Computed values

## beta-lithium orthoarsenate(010) surface
r²SCAN+rVV10 results
semi-local DFT electron affinity (EA): 1.62 eV
ionization energy (IE) calculated with a semilocal XC functional: 6.84 eV